Formula & System & Method & Remark & Desorption energy E_des of the volatile product [eV] \\
\hline
hydroxylated α-cristobalite SiO2(101) (4.9 OH/nm², single silanols) & etch step (*O)3SiF + HF(g) + H2O(g) → (*O)2SiF2 + *OH + H2O(g) (HF breaking the Si-O back bond, with H2O as the proton's relay; biaxially strained by -4%), simulation box with 1.50 nm² in-plane area & HSE06-D3(BJ)//r2SCAN+rVV10 with a CCSD(T) cluster correction & not checked against measurements; a better way to the gas may need less & 0.33 \\